Computed values

## Pt3Te2 (space group I4/mmm), 2D form, 4 layers
GGA-PBE results
electron work function: 3.8 eV

## IrInBi (110) surface (space group F-43m), 6.8 Å film
PW91 results
electron work function: 4.3 eV

## orthorhombic TiNiSi (100) surface, 12.2 Å film
GGA-PBE results
electron work function: 4.7 eV

## BeAlB, (110) slab, about 9 Å thick, with Zn for the outermost Al
GGA-PBEsol results
electron work function: 5.0 eV

## Hg2P3Cl (001) surface (space group C2/c), 15.0 Å film
PBE+D3(BJ) results
remark: doubtful: a missing or small moment may come from starting with too little spin, or none
electron work function: 5.1 eV

## Ca2Cu (010) surface (space group Pnma), 8.3 Å film
r²SCAN results
electron work function: 3.0 eV

## AuBe (space group P213), (001) surface, 7.0 Å film
GGA-PBEsol results
electron work function: 4.9 eV

## CoCu (11-20) surface (space group P-6m2), 4.9 Å film
GGA-PBE results
electron work function: 4.1 eV